DFT results

| Crystal | System | Functional | Remark | Lower limit of log10 of the uptake rate on Cu(111) over that on SiOCH (150 °C) | Lower limit of log10 of the uptake rate on Cu(111) over that on SiOCH (250 °C) | Lower limit of log10 of the uptake rate on Cu(111) over that on SiOCH (350 °C) | Upper limit of log10 of the uptake rate on Cu(111) over that on SiOCH (150 °C) | Upper limit of log10 of the uptake rate on Cu(111) over that on SiOCH (250 °C) | Upper limit of log10 of the uptake rate on Cu(111) over that on SiOCH (350 °C) |
|---|---|---|---|---|---|---|---|---|---|
| bare Cu(111) vs. methylated amorphous SiO2 standing in for SiOCH, σ(Si-CH3) = 2.8 nm⁻², σ(OH) = 1.4 nm⁻² | initial uptake of bis(ethylcyclopentadienyl)ruthenium after the inhibitor (dimethylamino)trimethylsilane (100 Pa; a layer with a one-molecule gap in each cell wherever it stays, which leaves SiOCH with none), precursor at 10 Pa | transition-state theory on rev-vdW-DF2//r2SCAN+rVV10 (no better than guessing on published processes) | this method missed its lab check on sticking probabilities; first steps on ideal surfaces, not a film's selectivity; one patch of a glass that a learned potential made; the limits are for a further step that takes 1 s or no time; the slab may have a lower form; this approach missed its lab check on selectivity; uptake on Cu(111) may be too high; uptake on SiOCH may be too high | 12.1 | 11.2 | 8.9 | 17.2 | 13.0 | 10.4 |